DFT results

[DFT-r2SCAN] MnFeAs₄ [P2/m]: relative change in magnetic moment per unit volumetric strain, (dM/M)/(dV/V) = 1.54, bulk modulus = 95.5 GPa
[DFT-r2SCAN] Na₄ZnPd₃O₈ [C2/m]: r2SCAN band gap without spin-orbit coupling = 0.52 eV
[r2SCAN+rVV10] AuSn₃Sb₂ [Immm]: electron occupation of the 5d subshell per gold atom = 9.7, DOS-weighted average of E − EF over occupied Au 5d states = -4.49 eV, electron occupation of the 5s subshell per tin atom = 1.7, DOS-weighted average of E − EF over occupied Sn 5s states = -6.76 eV, electron occupation of the 5p subshell per tin atom = 2.4, DOS-weighted average of E − EF over occupied Sn 5p states = -3.55 eV
[DFT-r2SCAN] BaCa₂YPt [P4/mmm]: maximum ρλ over the transport axes = 33.5 ×10⁻¹⁶ Ω m², degree of transport spin polarisation = 8 %
[DFT-r2SCAN] A15 Cr₃Ir: calculated Eg = 0.0 eV; vs expt.: band gap 0 eV (a metal, no gap)
[DFT-r2SCAN] SrAg₂Al₅ [Immm]: imaginary part of the dielectric constant due to interband transitions at 3 eV = 17, imaginary part of the dielectric constant due to interband transitions at 5 eV = 3.3
[r2SCAN+rVV10] In(SeH)Se [Cc]: volume per atom = 24 Å^3/atom
[DFT-r2SCAN] Y3TaN4 [Cmmm]: electron occupation of the 4d subshell per yttrium atom = 1.6, DOS-weighted average of E − EF over occupied Y 4d states = -3.96 eV, electron occupation of the 5d subshell per tantalum atom = 3.0, DOS-weighted average of E − EF over occupied Ta 5d states = -4.32 eV, electron occupation of the 2p subshell per nitrogen atom = 4.1, DOS-weighted average of E − EF over occupied N 2p states = -4.40 eV
[r2SCAN+rVV10] Y₅BiSb₄ [R3̄m]: imaginary part of the dielectric constant due to interband transitions at 0.5 eV = 3.3, imaginary part of the dielectric constant due to interband transitions at 0.75 eV = 0.91, imaginary part of the dielectric constant due to interband transitions at 1 eV = 8.6, imaginary part of the dielectric constant due to interband transitions at 1.25 eV = 14, imaginary part of the dielectric constant due to interband transitions at 1.5 eV = 14, imaginary part of the dielectric constant due to interband transitions at 2 eV = 12
[DFT-r2SCAN] Li2CaYF8 [I-4]: volume per atom = 12 Å^3/atom
[DFT-HSE06] Mn2CrGeS6 [R3]: calculated Eg = 0.0 eV
[DFT-r2SCAN] V₅Al₂ [C2/m]: average Bader volume per V atom = 13.8 Å^3, average Bader volume per Al atom = 14.9 Å^3